Relaxed structures from a DFT study of the reaction O-H* + WF6 → O-WF5* + HF (first ligand exchange) on dried amorphous SiO2, with strained, exposed Si and 1.4 free OH per nm²

They can include metastable forms, forms that only their symmetry keeps from distorting, and reference structures, such as a clean host or a free molecule. Many lattices were held, and may come from another functional. Learned potentials proposed many of the starting structures, and made any amorphous part.

A slab (5 F, 7 H, 58 O, 29 Si and 1 W atoms), relaxed in r2SCAN+rVV10 with the first 34 atoms held:
100
Lattice="12.0481 0 0 -0.1842 12.0409 0 0 0 25" pbc="T T F"
H 6.495 8.504 6
H 1.397 2.37 6.221
H 5.891 4.253 6.189
H 11.44 11.547 6.235
O 0.269 11.591 6.618
O 0.771 2.226 6.933
O 8.161 3.645 7.092
H 10.633 4.226 7.212
Si 6.606 3.958 7.436
Si 6.571 8.685 7.449
Si 0.771 0.764 7.654
O 7.192 10.182 7.744
H 2.94 4.14 7.884
Si 9.444 3.98 8.027
O 5.941 2.668 8.148
O 7.549 7.546 8.092
O 5.076 8.57 8.086
O 2.237 0.405 8.21
O 6.488 5.182 8.481
O 9.145 0.083 8.704
O 11.695 0.874 8.784
O 9.067 5.368 8.81
O 3.884 10.753 8.875
O 9.703 2.679 8.951
Si 7.654 6.183 8.968
Si 7.948 10.878 9.001
Si 3.326 0.06 9.347
Si 10.2 1.178 9.301
Si 4.285 9.267 9.312
O 8.806 9.659 9.647
O 2.968 8.441 9.835
O 6.863 11.426 10.101
O 5.329 9.28 10.562
O 2.308 11.819 10.685
Si 2.979 4.291 9.355
O 3.079 5.885 9.514
Si 5.341 2.504 9.634
O 4.487 1.139 9.65
O 4.334 3.695 10.008
O 1.745 3.649 10.211
O 6.595 2.644 10.643
O 7.391 6.406 10.553
Si 2.872 7.038 10.597
O 10.454 1.069 10.87
O 1.41 6.799 11.263
Si 9.11 9.53 11.277
O 9.167 3.244 11.544
O 4.101 7.118 11.665
O 10.527 10.166 11.726
Si 7.065 11.622 11.684
Si 7.729 2.521 11.763
Si 1.364 3.315 11.768
O 9.017 7.998 11.788
O 8.104 0.94 11.872
Si 10.452 2.292 11.923
O 11.804 3.156 11.862
Si 7.739 7.011 12.011
Si 5.05 8.42 11.955
O 7.953 10.338 12.087
Si 2.028 0.293 12.164
O 2.098 1.931 12.221
O 6.456 7.874 12.529
O 0.312 11.909 12.498
O 5.783 11.912 12.643
O 1.773 4.627 12.682
Si 1.206 6.165 12.741
O 4.306 9.38 13.013
Si 11.329 10.764 13.014
O 8.073 5.9 13.144
O 7.206 2.991 13.191
O 10.207 1.585 13.333
O 11.725 6.115 13.308
O 2.821 11.632 13.257
O 0.205 9.548 13.57
O 1.926 7.296 13.686
Si 3.606 10.432 14.026
O 10.247 11.324 14.145
Si 9.321 0.521 14.23
Si 6.253 0.075 14.279
O 7.686 11.704 14.323
Si 1.195 8.577 14.413
Si 7.52 2.649 14.752
F 0.554 2.749 14.794
Si 8.233 5.685 14.765
Si 11.368 6.371 14.883
O 2.464 9.548 14.867
O 4.851 11.16 14.867
O 6.24 1.576 14.974
O 9.788 6.144 15.108
O 8.803 1.747 15.237
O 7.83 4.172 15.284
H 7.215 7.576 15.397
O 0.073 7.76 15.359
O 7.226 6.637 15.593
O 0.051 5.166 15.748
F 2.464 4.087 15.97
W 0.741 3.605 16.435
F 11.108 3.021 16.93
F 1.415 2.002 17.08
F 0.984 4.343 18.106

A slab (5 F, 7 H, 58 O, 29 Si and 1 W atoms), relaxed in r2SCAN+rVV10 with the first 34 atoms held:
100
Lattice="12.0481 0 0 -0.1842 12.0409 0 0 0 25" pbc="T T F"
H 6.495 8.504 6
H 1.397 2.37 6.221
H 5.891 4.253 6.189
H 11.44 11.547 6.235
O 0.269 11.591 6.618
O 0.771 2.226 6.933
O 8.161 3.645 7.092
H 10.633 4.226 7.212
Si 6.606 3.958 7.436
Si 6.571 8.685 7.449
Si 0.771 0.764 7.654
O 7.192 10.182 7.744
H 2.94 4.14 7.884
Si 9.444 3.98 8.027
O 5.941 2.668 8.148
O 7.549 7.546 8.092
O 5.076 8.57 8.086
O 2.237 0.405 8.21
O 6.488 5.182 8.481
O 9.145 0.083 8.704
O 11.695 0.874 8.784
O 9.067 5.368 8.81
O 3.884 10.753 8.875
O 9.703 2.679 8.951
Si 7.654 6.183 8.968
Si 7.948 10.878 9.001
Si 3.326 0.06 9.347
Si 10.2 1.178 9.301
Si 4.285 9.267 9.312
O 8.806 9.659 9.647
O 2.968 8.441 9.835
O 6.863 11.426 10.101
O 5.329 9.28 10.562
O 2.308 11.819 10.685
Si 2.974 4.294 9.353
O 3.062 5.887 9.518
Si 5.338 2.509 9.635
O 4.486 1.143 9.652
O 4.329 3.7 10.006
O 1.739 3.64 10.2
O 7.397 6.395 10.56
Si 2.859 7.041 10.602
O 6.587 2.665 10.653
O 10.474 1.085 10.869
O 1.403 6.8 11.276
Si 9.105 9.531 11.281
O 9.174 3.258 11.538
O 4.091 7.119 11.667
O 10.522 10.167 11.732
Si 7.071 11.631 11.68
O 8.124 0.945 11.825
Si 7.74 2.521 11.751
Si 1.374 3.325 11.763
O 9.01 7.996 11.786
Si 10.46 2.306 11.919
O 11.813 3.171 11.892
Si 7.728 7.023 12.015
Si 5.036 8.425 11.954
O 7.947 10.34 12.083
Si 2.027 0.294 12.162
O 2.093 1.935 12.226
O 6.438 7.867 12.525
O 0.309 11.913 12.494
O 5.79 11.947 12.633
O 1.805 4.629 12.671
Si 1.224 6.166 12.763
O 4.292 9.408 12.985
Si 11.338 10.758 13.014
O 7.242 2.964 13.199
O 8.044 5.917 13.175
O 10.205 1.609 13.336
O 2.816 11.647 13.262
O 11.764 6.093 13.362
O 0.222 9.552 13.563
O 1.954 7.311 13.685
Si 3.607 10.442 14.023
O 10.267 11.338 14.15
Si 9.342 0.525 14.233
Si 6.257 0.089 14.27
O 7.697 11.749 14.277
Si 1.209 8.582 14.419
Si 8.327 5.631 14.75
Si 7.545 2.622 14.759
F 8.048 8.968 14.769
O 2.471 9.565 14.871
O 4.849 11.19 14.851
O 6.255 1.58 14.998
Si 11.459 6.332 14.964
O 9.846 6.075 15.116
O 8.836 1.74 15.269
O 7.85 4.154 15.286
O 0.104 7.779 15.371
F 5.503 8.484 15.467
O 7.397 6.653 15.654
O 0.172 5.256 15.905
H 11.829 4.385 16.006
W 7.16 8.364 16.283
F 7.009 10.159 16.748
F 8.759 8.319 17.208
F 6.307 7.836 17.829

A slab (5 F, 7 H, 58 O, 29 Si and 1 W atoms), relaxed in r2SCAN+rVV10 with the first 34 atoms held:
100
Lattice="12.0481 0 0 -0.1842 12.0409 0 0 0 25" pbc="T T F"
H 6.495 8.504 6
H 1.397 2.37 6.221
H 5.891 4.253 6.189
H 11.44 11.547 6.236
O 0.269 11.59 6.618
O 0.771 2.226 6.933
O 8.161 3.645 7.092
H 10.634 4.226 7.212
Si 6.606 3.958 7.436
Si 6.571 8.685 7.449
Si 0.771 0.764 7.654
O 7.192 10.182 7.744
H 2.94 4.14 7.884
Si 9.444 3.98 8.027
O 5.941 2.668 8.148
O 7.549 7.546 8.092
O 5.076 8.57 8.086
O 2.237 0.405 8.21
O 6.488 5.182 8.481
O 9.145 0.083 8.704
O 11.695 0.874 8.784
O 9.067 5.368 8.81
O 3.884 10.753 8.875
O 9.703 2.679 8.951
Si 7.654 6.183 8.968
Si 7.948 10.878 9
Si 3.326 0.06 9.346
Si 10.2 1.178 9.301
Si 4.285 9.267 9.312
O 8.806 9.659 9.647
O 2.968 8.441 9.835
O 6.863 11.426 10.101
O 5.329 9.28 10.562
O 2.308 11.819 10.685
Si 2.972 4.297 9.353
O 3.064 5.889 9.522
Si 5.337 2.51 9.635
O 4.487 1.142 9.652
O 4.326 3.698 10.006
O 1.735 3.646 10.2
O 7.392 6.406 10.554
Si 2.861 7.043 10.607
O 6.584 2.666 10.654
O 10.471 1.083 10.87
O 1.404 6.801 11.281
Si 9.108 9.535 11.28
O 9.17 3.257 11.537
O 4.094 7.122 11.671
O 10.523 10.175 11.728
Si 7.071 11.63 11.681
O 8.12 0.946 11.827
Si 7.736 2.521 11.752
Si 1.37 3.328 11.762
O 9.013 8.001 11.791
Si 10.456 2.306 11.918
O 11.809 3.17 11.887
Si 7.728 7.026 12.008
Si 5.039 8.428 11.958
O 7.95 10.341 12.087
Si 2.032 0.299 12.163
O 2.094 1.939 12.223
O 6.444 7.874 12.531
O 0.314 11.919 12.495
O 5.794 11.938 12.641
O 1.794 4.63 12.676
Si 1.215 6.169 12.768
O 4.292 9.414 12.983
Si 11.341 10.764 13.011
O 8.053 5.9 13.143
O 7.236 2.965 13.2
O 10.203 1.611 13.336
O 2.824 11.656 13.264
O 11.751 6.101 13.364
O 0.221 9.553 13.554
O 1.946 7.311 13.691
Si 3.606 10.444 14.025
O 10.271 11.341 14.149
Si 9.344 0.528 14.236
Si 6.264 0.077 14.278
O 7.706 11.742 14.289
Si 1.205 8.586 14.419
Si 8.306 5.649 14.729
Si 7.543 2.627 14.76
O 2.463 9.574 14.868
O 4.856 11.174 14.86
O 6.261 1.572 15
Si 11.433 6.349 14.963
O 9.813 6.123 15.113
O 8.836 1.746 15.27
O 7.852 4.166 15.279
O 0.091 7.79 15.369
F 4.94 7.856 15.366
O 7.316 6.673 15.552
F 7.091 9.299 15.673
O 0.123 5.265 15.911
H 11.761 4.406 16.032
W 6.349 7.858 16.57
F 5.538 6.489 17.505
F 5.393 9.067 17.598
F 7.695 7.948 17.831

A slab (5 F, 7 H, 58 O, 29 Si and 1 W atoms), relaxed in r2SCAN+rVV10 with the first 34 atoms held:
100
Lattice="12.0481 0 0 -0.1842 12.0409 0 0 0 25" pbc="T T F"
H 6.495 8.504 6
H 1.397 2.37 6.221
H 5.891 4.253 6.189
H 11.44 11.547 6.236
O 0.269 11.59 6.618
O 0.771 2.226 6.933
O 8.161 3.645 7.092
H 10.634 4.226 7.212
Si 6.606 3.958 7.436
Si 6.571 8.685 7.449
Si 0.771 0.764 7.654
O 7.192 10.182 7.744
H 2.94 4.14 7.884
Si 9.444 3.98 8.027
O 5.941 2.668 8.148
O 7.549 7.546 8.092
O 5.076 8.57 8.086
O 2.237 0.405 8.21
O 6.488 5.182 8.481
O 9.145 0.083 8.704
O 11.695 0.874 8.784
O 9.067 5.368 8.81
O 3.884 10.753 8.875
O 9.703 2.679 8.951
Si 7.654 6.183 8.968
Si 7.948 10.878 9
Si 3.326 0.06 9.346
Si 10.2 1.178 9.301
Si 4.285 9.267 9.312
O 8.806 9.659 9.647
O 2.968 8.441 9.835
O 6.863 11.426 10.101
O 5.329 9.28 10.562
O 2.308 11.819 10.685
Si 2.968 4.294 9.357
O 3.041 5.887 9.531
Si 5.338 2.512 9.637
O 4.485 1.145 9.653
O 4.329 3.704 10.004
O 1.737 3.637 10.211
O 7.394 6.403 10.555
Si 2.856 7.046 10.614
O 6.586 2.667 10.656
O 10.469 1.075 10.868
O 1.404 6.817 11.306
Si 9.116 9.53 11.276
O 9.175 3.248 11.548
O 4.098 7.122 11.666
O 10.535 10.161 11.724
Si 7.075 11.625 11.68
O 8.117 0.942 11.832
Si 7.737 2.518 11.758
Si 1.369 3.321 11.774
O 9.019 7.997 11.787
Si 10.457 2.29 11.927
O 11.809 3.155 11.896
Si 7.734 7.023 12.008
Si 5.044 8.424 11.956
O 7.962 10.342 12.084
Si 2.036 0.295 12.166
O 2.099 1.935 12.234
O 6.452 7.877 12.527
O 0.319 11.911 12.498
O 5.801 11.928 12.646
O 1.783 4.629 12.685
Si 1.215 6.169 12.787
O 4.298 9.404 12.99
Si 11.354 10.747 13.007
O 8.065 5.904 13.148
O 7.239 2.957 13.208
O 10.204 1.571 13.331
O 2.83 11.647 13.262
O 11.752 6.118 13.394
O 0.246 9.538 13.54
O 1.96 7.293 13.725
Si 3.62 10.444 14.028
Si 9.353 0.493 14.241
O 10.28 11.305 14.153
Si 6.275 0.072 14.281
O 7.71 11.7 14.304
F 4.933 6.022 14.406
Si 1.222 8.588 14.428
Si 8.325 5.64 14.732
Si 7.577 2.608 14.762
O 2.482 9.57 14.878
O 4.859 11.184 14.864
O 6.284 1.564 15.004
Si 11.42 6.379 14.987
O 9.795 6.203 15.125
O 8.85 1.704 15.274
O 7.938 4.137 15.267
O 0.107 7.815 15.396
F 5.273 8.404 15.496
O 7.212 6.556 15.56
O -0.014 5.223 15.939
W 5.446 6.657 16.072
H 0.838 5.394 16.349
F 3.624 6.663 16.484
F 5.486 4.926 16.726
F 5.835 7.289 17.759
